Simulation summary

Q: What does r2SCAN give for KLi2VO4 (I-42m)?
A: The mean electron mass is 5.20 electron masses.

Task: estimate the r2SCAN+U+rVV10 result for Tl<sub>2</sub>CoBr<sub>4</sub> (#11).
Answer: mean electron mass 7.60 electron masses

Task: estimate the r2SCAN+U result for AlWO<sub>4</sub> (#14).
Answer: mean electron mass 0.94 electron masses

Q: What does r2SCAN give for hexagonal Ga<sub>2</sub>S<sub>3</sub>?
A: The mean electron mass is 0.30 electron masses.

Q: What does r2SCAN give for Na<sub>5</sub>AuO<sub>2</sub>Se (#123)?
A: The mean electron mass is 0.85 electron masses.

Task: estimate the r2SCAN result for LaEu<sub>2</sub>TaO<sub>6</sub> (#12).
Answer: mean electron mass 0.75 electron masses

Q: What does r2SCAN give for Na2Ti6O13 (C2/m)?
A: The mean electron mass is 9.30 electron masses.

Task: estimate the r2SCAN result for Tl<sub>2</sub>ZnSnF<sub>6</sub> (#148).
Answer: mean electron mass 0.78 electron masses

Q: What does r2SCAN+U give for Sc<sub>3</sub>CrO<sub>6</sub> (#148)?
A: The mean electron mass is 3.80 electron masses.

Task: estimate the r2SCAN result for AgBC<sub>4</sub>N<sub>4</sub> (#215).
Answer: mean electron mass 4.30 electron masses

Q: What does r2SCAN+rVV10 give for Rb<sub>2</sub>RhSe<sub>2</sub> (#71)?
A: The mean electron mass is 2.40 electron masses.

Task: estimate the r2SCAN+rVV10 result for C<sub>15</sub>H<sub>15</sub>F<sub>3</sub>N<sub>4</sub>O<sub>2</sub> (#2).
Answer: mean electron mass 5.00 electron masses

Q: What does r2SCAN give for BaBr<sub>2</sub>·2H<sub>2</sub>O (#15)?
A: The mean electron mass is 0.36 electron masses.

Task: estimate the r2SCAN+rVV10 result for Na2SrCdAs2 (Pmc21).
Answer: mean electron mass 0.10 electron masses

Q: What does r2SCAN give for AgGaAl<sub>4</sub>S<sub>8</sub> (#111)?
A: The mean electron mass is 0.73 electron masses.

Q: What does r2SCAN+U give for Ca<sub>3</sub>Mn<sub>2</sub>O<sub>7</sub> (#63)?
A: The mean electron mass is 0.56 electron masses.

Q: What does r2SCAN+U+rVV10 give for CoMnBr4 (C2/m)?
A: The mean electron mass is 16.00 electron masses.

Q: What does r2SCAN+rVV10 give for Ag<sub>3</sub>At<sub>2</sub>Cl (#44)?
A: The mean electron mass is 0.15 electron masses.

Task: estimate the r2SCAN+rVV10 result for C<sub>6</sub>H<sub>10</sub>S (#15).
Answer: mean electron mass 1.20 electron masses

Q: What does r2SCAN give for Ga(SeH)Se (#33)?
A: The mean electron mass is 0.37 electron masses.

Task: estimate the r2SCAN result for CaAgAlF6 (P-31c).
Answer: mean electron mass 0.63 electron masses

Task: estimate the r2SCAN+rVV10 result for AsS<sub>2</sub> (#4).
Answer: mean electron mass 0.66 electron masses

Q: What does r2SCAN+rVV10 give for Cs<sub>6</sub>UO<sub>6</sub> (#148)?
A: The mean electron mass is 44.00 electron masses.

Task: estimate the r2SCAN result for BiZnO3 (P-1).
Answer: mean electron mass 1.60 electron masses

Q: What does r2SCAN+rVV10 give for C<sub>18</sub>H<sub>30</sub>O<sub>24</sub>Zn<sub>3</sub> (#5)?
A: The mean electron mass is 25.00 electron masses.

Task: estimate the r2SCAN+rVV10 result for Ba<sub>2</sub>GaAsTe<sub>5</sub> (#62).
Answer: mean electron mass 0.38 electron masses

Q: What does r2SCAN+rVV10 give for Na<sub>3</sub>SrEu<sub>2</sub>Bi<sub>3</sub> (#38)?
A: The mean electron mass is 0.13 electron masses.

Q: What does r2SCAN+rVV10 give for Tl2MnSnSe4 (I-42m)?
A: The mean electron mass is 0.43 electron masses.

Task: estimate the r2SCAN+rVV10 result for K<sub>2</sub>Na<sub>2</sub>NpS<sub>4</sub> (#12).
Answer: mean electron mass 9.30 electron masses

Task: estimate the r2SCAN+rVV10 result for TlNbH2Cl8 (P-1).
Answer: mean electron mass 3.30 electron masses

Task: estimate the r2SCAN result for CmO(OH) (#11).
Answer: mean electron mass 0.46 electron masses

Q: What does r2SCAN give for KSbClF3 (Pbca)?
A: The mean electron mass is 4.00 electron masses.